Computed values

r²SCAN + spin-orbit coupling gives K3Rh(C2O4)2Cl2·4H2O (No. 12) a spin splitting ΔEVB of 0.00 meV, a valence-band spin-splitting coefficient α of 0.00 eV Å, a CB spin splitting of 0.00 meV and a k-linear conduction-band spin-splitting coefficient of 0.00 eV Å.
r²SCAN + spin-orbit coupling gives C17H14Cl2O3 (P-1) a spin splitting ΔEVB of 0.00 meV, a valence-band spin-splitting coefficient α of 0.00 eV Å, a CB spin splitting of 0.00 meV and a k-linear conduction-band spin-splitting coefficient of 0.00 eV Å.
r²SCAN + spin-orbit coupling predicts that ordered Mg0.5Cd0.5O (No. 59) has a spin splitting ΔEVB of 0.00 meV, a valence-band spin-splitting coefficient α of 0.00 eV Å, a CB spin splitting of 0.00 meV and a k-linear conduction-band spin-splitting coefficient of 0.00 eV Å.
r²SCAN + spin-orbit coupling predicts that FrPbI2Br (No. 123) has a spin splitting ΔEVB of 0.00 meV, a valence-band spin-splitting coefficient α of 0.00 eV Å, a conduction-band split-off energy of 1.64 eV, a CB spin splitting of 0.00 meV and a k-linear conduction-band spin-splitting coefficient of 0.00 eV Å.
r²SCAN + spin-orbit coupling gives CdClF (No. 166) a spin splitting ΔEVB of 0.00 meV, a valence-band spin-splitting coefficient α of 0.00 eV Å, a CB spin splitting of 0.00 meV and a k-linear conduction-band spin-splitting coefficient of 0.00 eV Å.
r²SCAN + spin-orbit coupling predicts that C9H11ClN2O (No. 2) has a spin splitting ΔEVB of 0.00 meV, a valence-band spin-splitting coefficient α of 0.00 eV Å, a CB spin splitting of 0.00 meV and a k-linear conduction-band spin-splitting coefficient of 0.00 eV Å.
r²SCAN + spin-orbit coupling gives Li2SrAsH (No. 63) a spin splitting ΔEVB of 0.00 meV, a valence-band spin-splitting coefficient α of 0.00 eV Å, a CB spin splitting of 0.00 meV and a k-linear conduction-band spin-splitting coefficient of 0.00 eV Å.
r²SCAN + spin-orbit coupling gives Ag2InAsS4 (P1) a spin splitting ΔEVB of 4 meV, a valence-band spin-splitting coefficient α of 0.09 eV Å and a CB spin splitting of 16 meV.
r²SCAN + spin-orbit coupling gives Ca2CeThAs4 (P2/m) a spin splitting ΔEVB of 0.00 meV, a valence-band spin-splitting coefficient α of 0.00 eV Å, a CB spin splitting of 0.00 meV and a k-linear conduction-band spin-splitting coefficient of 0.00 eV Å.
r²SCAN + spin-orbit coupling predicts that Sn2PoSe6 (No. 12) has a spin splitting ΔEVB of 0.00 meV, a valence-band spin-splitting coefficient α of 0.00 eV Å, a CB spin splitting of 0.00 meV and a k-linear conduction-band spin-splitting coefficient of 0.00 eV Å.
r²SCAN + spin-orbit coupling gives La3CrN5 (No. 140) a spin splitting ΔEVB of 0.00 meV, a valence-band spin-splitting coefficient α of 0.00 eV Å, a CB spin splitting of 0.00 meV and a k-linear conduction-band spin-splitting coefficient of 0.00 eV Å.
r²SCAN + spin-orbit coupling predicts that Rb3HS (No. 2) has a spin splitting ΔEVB of 0.00 meV, a valence-band spin-splitting coefficient α of 0.00 eV Å, a CB spin splitting of 0.00 meV and a k-linear conduction-band spin-splitting coefficient of 0.00 eV Å.